[PET-OMAD-S+D3(BJ) (machine-learned potential)] Sn4TiS4Se6 (space group P3m1) (remark: without LO-TO splitting): maximum zone-center phonon frequency (no LO-TO splitting) = 331 1/cm
[DFT (PBEsol)] Ti4Ni4In2SbP (space group I-4) (remark: without LO-TO splitting): maximum zone-center phonon frequency (no LO-TO splitting) = 318 1/cm
[PET-OMat-S+D3(BJ) (machine-learned potential)] AuGaTe2 (space group P1) (remark: without LO-TO splitting): maximum zone-center phonon frequency (no LO-TO splitting) = 235 1/cm
[AM05] Pb3SiO6 (space group R-3, rhombohedral) (remark: without LO-TO splitting): maximum zone-center phonon frequency (no LO-TO splitting) = 643 1/cm
[DFT (r2SCAN)] AuPbAsO4 (space group P-1) (remark: without LO-TO splitting): maximum zone-center phonon frequency (no LO-TO splitting) = 835 1/cm
[DFT (PBEsol)] Ti2MoZr6N3 (space group C2/m, monoclinic), -1% uniaxial strain along [010] (remark: without LO-TO splitting): maximum zone-center phonon frequency (no LO-TO splitting) = 697 1/cm
[hybrid DFT (HSE06)] BaFeO3 (space group Pm-3m, cubic), -2.25% biaxial strain in the (001) plane, other dimensions held (remark: without LO-TO splitting): maximum zone-center phonon frequency (no LO-TO splitting) = 492 1/cm
[MACE-MPA-0 (machine-learned potential)] enargite Cu3AsS4, +1% biaxial strain in the (100) plane, other dimensions held (remark: without LO-TO splitting): maximum zone-center phonon frequency (no LO-TO splitting) = 287 1/cm
[DFT (PBEsol)] VWRhPt (space group Pmmm) (remark: without LO-TO splitting): maximum zone-center phonon frequency (no LO-TO splitting) = 244 1/cm
[PET-MAD-S 1.6 (machine-learned potential)] CuAt (space group F-43m, cubic) (remark: without LO-TO splitting): maximum zone-center phonon frequency (no LO-TO splitting) = 119 1/cm
[rVV10] GeCl3 (space group R-3, rhombohedral), on the lattice of SiCl3 (remark: without LO-TO splitting): maximum zone-center phonon frequency (no LO-TO splitting) = 401 1/cm
[PET-OMat-S (machine-learned potential)] TiIrGa5 (space group P4/mmm) (remark: without LO-TO splitting): maximum zone-center phonon frequency (no LO-TO splitting) = 240 1/cm